Simulation summary

1. CoNi4O8 (C2/m, no. 12): r2SCAN+U volume 10 Å³ per atom
2. GaTlGeTe3 (Cmcm, no. 63): r2SCAN+rVV10 mean Bader charge (Tl) 0.48 e, mean Bader charge (Ga) 0.64 e, mean Bader charge (Ge) 0.48 e, mean Bader charge (Te) -0.53 e
3. VZrSi2O7 (C2, no. 5): r2SCAN+U electron effective mass 3.50 electron masses
4. C3H7N11O2 (Cc, no. 9): r2SCAN+rVV10 nearest neighbours (H–N) 1.02 Å, nearest neighbours (O–N) 1.24 Å, nearest neighbours (N–N) 1.28 Å, nearest neighbours (C–N) 1.32 Å
5. Pt2CaO6 (P-31m, no. 162): r2SCAN meta-GGA plasma frequency 1.20 eV, rms Fermi velocity 1.05 ×10⁵ m/s, resistivity times mean free path 39.4 ×10⁻¹⁶ Ω m², lowest plasma frequency 1.13 eV, highest plasma frequency 1.24 eV, resistivity times mean free path along best axis 38.0 ×10⁻¹⁶ Ω m²
6. GaPd6Ba2Ge (C2/m, no. 12): r2SCAN meta-GGA quadrupole coupling size (Ga) 55.3 MHz, highest NQR line (Ga) 27.7 MHz, field gradient Vzz (Ge) -11.3 ×10²¹ V/m², field gradient's asymmetry (Ge) 0.05, quadrupole coupling size (Ge) 53.4 MHz, highest NQR line (Ge) 8.90 MHz
7. Cu2RuSc (P4/mmm, no. 123): r2SCAN meta-GGA electrons per atom (filled shells, Sc 3d) 2.0, band centre from the Fermi level (filled shells, Sc 3d) -2.46 eV, electrons per atom (filled shells, Ru 4d) 7.7, band centre from the Fermi level (filled shells, Ru 4d) -1.94 eV, electrons per atom (filled shells, Cu 3d) 9.7, band centre from the Fermi level (filled shells, Cu 3d) -3.11 eV
8. AlCr2VB4 (Pmmm, no. 47): r2SCAN meta-GGA (remark: metallic, and in good metals electrons carry most of the heat) bulk over shear modulus 1.03, longitudinal sound speed 9.50 km/s, transverse sound speed 6.17 km/s, mean sound speed 6.77 km/s, Debye temperature 975 K, minimum lattice thermal conductivity 2.8 W/(m K)
9. Na3Ho2ScTe6 (C2/m): r2SCAN+rVV10 shifted to the HSE06 gap (remark: 4f levels left out) theoretical onset above band gap 0.76 eV, onset of direct absorption at 10 per μm 2.57 eV, direct absorption at 589 nm 0.00 per μm, efficiency of an ideal solar cell 0.5 μm thick by direct absorption 9.0 %
10. FeV2Ge (P21/m, no. 11): r2SCAN meta-GGA nearest neighbours (V–Fe) 2.39 Å, nearest neighbours (V–Ge) 2.54 Å
11. Zn11AgY (C2/m, no. 12): r2SCAN meta-GGA wavelength (dip in reflectance) 580 nm, reflectance (dip in reflectance) 62 %
12. InCeSiS4 (P-1, no. 2): r2SCAN+rVV10 energy above hull 41 meV/atom, cohesive energy 4.74 eV/atom, density 3.94 g/cm³